With PBEsol ΔSCF on r²SCAN+rVV10 geometries, we obtain for a Cl atom (bonded to Hf of the surface; accepting an H bond from O) of reacted ZrCl4 (split into Cl3Zr (on Hf and O) and Cl (on Hf)) on hydroxylated monoclinic HfO2(-111) surface (2.3 terminal OH/nm², 2.3 bridging OH/nm²) (at a coverage of 0.76/nm²) (remark: its lab check passed, but had no case like this; other products may be lower) a Cl 2p3/2 core-level binding energy (CLBE, from the surface's pre-adsorption vacuum level, aligned to one measured peak) of 202.68 eV.